Within DFT (PBEsol), the band of the antisymmetric Si-C stretch of CH3 bonded to Si (mixed with the skeletal bend at Si bonded to two C, Cl and O; rock of CH3 bonded to Si; one mode per cell) at the reacting site after the step O-H* + SiMe3Cl → O-SiMe2Cl* + CH4 on α-cristobalite SiO2(101) surface with 4.9 single silanol groups per nm² (1.6 nm² cell) (remark: not checked against measurements; the product may have lower forms) is found to have an absolute IR intensity A per cell (E-field perpendicular to the surface) of 0.6 km/mol.
Within r2SCAN+rVV10, the band of the Mo-Cl stretch of Cl bonded to Mo (mixed with the wag of NH2 bonded to Si; 2 modes per cell) at the reacting site after the step N-H* + MoO2Cl2 → N-MoO2Cl* + HCl on Si(100)-(2×1), with one NH2 and one H on each dimer, and every NH2 on the same side of the row (1.2 nm² cell) (remark: not checked against measurements; this method's intensities are noisy on Si and Ge, and weak ones by twofold or more; the product may have lower forms) is found to have an absolute IR intensity A per cell (E-field perpendicular to the surface) of 22 km/mol.
The band of the antisymmetric N-H stretch of hydrogen-bonded NH2 bonded to Si (one mode per cell) at the reacting site after the step N-H* + MoF6 → N-MoF5* + HF on β-Si3N4(0001) surface terminated with 6.0 NH2 and 6.0 NH per nm² (1.5 nm² cell) was studied in DFT (PBEsol) (remark: not checked against measurements; the product may have lower forms; rough, from few k-points), where its sum of the two in-plane components of the infrared intensity per cell equals 76 km/mol.